Calculated properties

## rock-salt strontium telluride, +3% biaxial strain parallel to (001), zero out-of-plane strain
DFT-PBEsol results
harmonic average of the effective mass of holes over crystal directions: 0.340 m_0
strain energy: 17.21 meV/atom
mean in-plane stress (negative in compression): 2.374 GPa

## Al₄PAs₂Sb (Pm, monoclinic)
DFT-PBEsol results
harmonic average of the effective mass of holes over crystal directions: 0.279 m_0
G_Hill: 35.95 GPa
VRH-averaged elastic modulus E: 91.98 GPa

## PbSrTi2O6 (P4/mmm)
DFT-PBE results
harmonic average of the effective mass of holes over crystal directions: 0.510 m_0

## Pb₂ZrTiO₆ (PZT 50/50) (Pmm2, orthorhombic), +2% [001] uniaxial strain
DFT (LDA) results
remark: doubtful
harmonic average of the effective mass of holes over crystal directions: 0.540 m_0

## Rb₄Pd₃Ni₃S₈ (C2, monoclinic), +2% biaxial strain parallel to (001), zero out-of-plane strain
DFT-PBE results
remark: doubtful
harmonic average of the effective mass of holes over crystal directions: 3.616 m_0

## Ga₅P₂As₃ (R3m, rhombohedral), +2.25% [112̄0] uniaxial strain
DFT-PBEsol results
harmonic average of the effective mass of holes over crystal directions: 0.115 m_0
strain energy: 3.836 meV/atom
uniaxial stress σ (positive in tension): 2.590 GPa

## TaIrO₄ (P2₁/c, monoclinic), pressure: 15 GPa
r²SCAN+D3(BJ)-ATM results
remark: doubtful
harmonic average of the effective mass of holes over crystal directions: 1.103 m_0

## Pb₆SeS₅ (C2/m, monoclinic), +1.5% equibiaxial strain in (010)
DFT-PBE results
remark: doubtful
harmonic average of the effective mass of holes over crystal directions: 0.155 m_0

## LiSbTi₂S₆ (R3, rhombohedral)
DFT-PBE results
remark: doubtful
harmonic average of the effective mass of holes over crystal directions: 1.405 m_0

## W₃MoS₄Se₄ (Pm, monoclinic), +0.75% [010] uniaxial strain
GFN1-xTB (tight binding) results
harmonic average of the effective mass of holes over crystal directions: 0.748 m_0
strain energy: 0.521 meV/atom
uniaxial stress σ (positive in tension): 1.244 GPa

## Sn₂GeSi₃N₈ (Pm, monoclinic), -3% biaxial strain parallel to (001), zero out-of-plane strain
DFT-PBEsol results
remark: doubtful
harmonic average of the effective mass of holes over crystal directions: 3.241 m_0

## ScGa₃O₆ (P3̄m1, trigonal), keeping the ScIn₃O₆ lattice
DFT-PBE results
remark: doubtful
harmonic average of the effective mass of holes over crystal directions: 1.874 m_0

## Ge₂Y₂Te₅ (P3̄m1, trigonal), -1% [11̄00] uniaxial strain
rev-vdW-DF2 results
harmonic average of the effective mass of holes over crystal directions: 0.392 m_0
strain energy: 0.580 meV/atom
uniaxial stress σ (positive in tension): -0.593 GPa

## ScIn₂GaO₆ (P6̄m2, hexagonal)
rVV10 results
remark: doubtful
harmonic average of the effective mass of holes over crystal directions: 1.737 m_0

## HfZrS₄, nanosheet, uniaxially strained in-plane by +1%, normal to a shortest lattice vector
optB88-vdW results
harmonic average of the effective mass of holes over crystal directions: 0.257 m_0
strain energy: 0.964 meV/atom
2D uniaxial stress σ (positive in tension): 0.803 N/m

## zinc-blende ZnO, +3% equibiaxial strain in (111)
DFT-r2SCAN results
harmonic average of the effective mass of holes over crystal directions: 0.572 m_0
strain energy: 16.74 meV/atom
mean in-plane stress (negative in compression): 7.531 GPa
observed: unstrained ZnO (wurtzite, P63mc): hole mass = 0.59 m_e

## Mg₂Br₃I (P3m1, trigonal)
PBE+D3(BJ) results
harmonic average of the effective mass of holes over crystal directions: 0.581 m_0
G_Hill: 11.77 GPa
VRH-averaged elastic modulus E: 29.47 GPa
elastic modulus C11: 58.47 GPa
elastic modulus C12: 16.24 GPa

## InGaAl₄As₆ (C222, orthorhombic), +1.2% equibiaxial strain in (001)
DFT (LDA) results
harmonic average of the effective mass of holes over crystal directions: 0.155 m_0

## SnSi5C6 (P3m1), +3% uniaxial strain along [11-20], other dimensions held
GFN1-xTB (tight binding) results
harmonic average of the effective mass of holes over crystal directions: 1.159 m_0
strain energy: 12.31 meV/atom
uniaxial stress σ (positive in tension): 11.05 GPa

## CsSnClI₂ (Pmmm, orthorhombic), -1.5% [010] uniaxial strain
PBE+D3(BJ) results
harmonic average of the effective mass of holes over crystal directions: 0.335 m_0
strain energy: 1.689 meV/atom
uniaxial stress σ (positive in tension): -0.923 GPa

## MgCdS₂ (R3m, rhombohedral), -2% equibiaxial strain in (0001)
RPBE results
harmonic average of the effective mass of holes over crystal directions: 0.511 m_0
strain energy: 6.019 meV/atom
mean in-plane stress (negative in compression): -1.942 GPa

## Zn₈S₇Se (P3m1, trigonal)
DFT-PBEsol results
harmonic average of the effective mass of holes over crystal directions: 0.419 m_0

## Li2TaNbO6 (R3), at 2.5 GPa
rev-vdW-DF2 results
harmonic average of the effective mass of holes over crystal directions: 1.793 m_0

## MoS₂ (molybdenum(IV) sulfide), nanosheet, biaxial strain ε_∥ = +4.5%
DFT-PBE results
harmonic average of the effective mass of holes over crystal directions: 1.396 m_0
strain energy: 55.33 meV/atom
avg. in-plane σ_2D (tension > 0): 6.226 N/m

## Hg₂BrI (I4mm, tetragonal)
DFT-r2SCAN results
harmonic average of the effective mass of holes over crystal directions: 1.004 m_0

## GeSi₃O₈ (C2, monoclinic), +1.6% [010] uniaxial strain
DFT-r2SCAN results
harmonic average of the effective mass of holes over crystal directions: 2.402 m_0
strain energy: 0.316 meV/atom
uniaxial stress σ (positive in tension): 0.792 GPa

## cubic perovskite PbSnO3 (Pm-3m), -1% uniaxial strain along [001]
vdW-DF-C09 results
remark: doubtful
harmonic average of the effective mass of holes over crystal directions: 1.488 m_0

## CdF₂ (cadmium(II) fluoride), nanosheet, uniaxially strained by +1.6% along a shortest lattice vector
DFT-PBE results
remark: doubtful
harmonic average of the effective mass of holes over crystal directions: 1.980 m_0

## Cd2ZnCl6 (C2/m), +0.8% biaxial strain in the (010) plane
optB86b-vdW results
remark: doubtful
harmonic average of the effective mass of holes over crystal directions: 1.984 m_0

## CuAu-ordered AlGaAs2 (P-4m2)
DFT-PBE results
harmonic average of the effective mass of holes over crystal directions: 0.134 m_0

## cubic perovskite CaSnO3 (Pm-3m)
DFT-PBE results
remark: doubtful
harmonic average of the effective mass of holes over crystal directions: 1.054 m_0

## TeBr₂ (tellurium dibromide) (P4₂/mnm, tetragonal), pressure: 4 GPa
r²SCAN+D3(BJ) results
harmonic average of the effective mass of holes over crystal directions: 0.324 m_0